DFT results

- ThPa2O6 (space group P-3m1): r²SCAN ρλ figure of merit along the worst transport axis 800 ×10⁻¹⁶ Ω m², charge-current spin polarization P<sub>j</sub> 100 %
- WCo<sub>2</sub>Pt (space group I-4m2, #119): r²SCAN ρλ figure of merit along the worst transport axis 22.2 ×10⁻¹⁶ Ω m², charge-current spin polarization P<sub>j</sub> 0.0 %
- Hf<sub>2</sub>RhPt (space group Pmc2<sub>1</sub>, #26): r²SCAN ρλ figure of merit along the worst transport axis 17.9 ×10⁻¹⁶ Ω m²
- V2B (space group Fddd): r²SCAN ρλ figure of merit along the worst transport axis 45.0 ×10⁻¹⁶ Ω m²